Calculated properties

Within DFT-r2SCAN, the Ti-Ti pair (Ti on Co's site) in Co [Fm-3m] (108-site supercell, 2.70 Å apart, on lattice sites 2.48 Å apart, sharing 4 host neighbours, parallel moments) is found to have a local magnetic moment on Ti of 0.70 μ_B.